Computed values

At the r2SCAN+rVV10 level, a surface Mo atom (bonded to H, O and 10 Mo; 1.1 Å below the adsorbate-free surface's top heavy atom) beside reacted HCl (split into Cl (on Mo) and H (on Mo)) on Mo(110)-(2×1) with 0.5 ML of O in threefold hollow sites (adsorption density 0.89 nm⁻²) (remark: other products may be lower) shows a r(Mo-H) of 1.85 angstrom, a r(Mo-O) of 2.04 angstrom, a shortest Mo-Mo bond distance of 2.66 angstrom and an upper end of the Mo–Mo bond-length range of 3.19 angstrom.